Simulation summary

## NaAgS (Fddd)
r2SCAN+rVV10 results
formation energy per atom: -0.72 eV per atom

## LiInO2 (I41/amd)
r2SCAN results
G-modulus: 61 GPa
elastic modulus: 155 GPa

## PbAs2O6 (P-31m)
r2SCAN+rVV10 results
V/N: 12.6 A^3/atom

## HgBO2 (Cmce)
r2SCAN+rVV10 results
formation energy per atom: -1.73 eV per atom

## NaCl (P42/mnm)
PBE results
calculated minimum direct band gap: 4.84 eV
observed: NaCl (NaCl type, Fm-3m): band gap 8.5 eV

## scheelite-type CaZnF4
r2SCAN results
G-modulus: 18 GPa
elastic modulus: 50 GPa

## LiMnSbSe4 (I-4)
r2SCAN results
magnetic moment per atom: 0.00 Bohr magnetons per atom

## Sc2NiAl4Si2 (I4/mmm)
r2SCAN results
B0: 110 GPa

## Ac2NiO4 (I4/mmm), double counting: following, kelvin: 600
PBEsol+DMFT at 600 K results
magnetic-ion contribution to the states at the poorer edge of the DMFT gap (0 if there is no gap or a wide band sets it): 0.0 %

## CoBr2 (Pnnm)
r2SCAN+U+rVV10 results
magnetic moment per atom: 0.00 Bohr magnetons per atom

## ordered Ba0.75Sr0.25O (I4/mmm)
HSE06 results
calculated bandgap: 3.51 eV

## KSb2Se4 (P-1)
r2SCAN+rVV10 results
V/N: 29.1 A^3/atom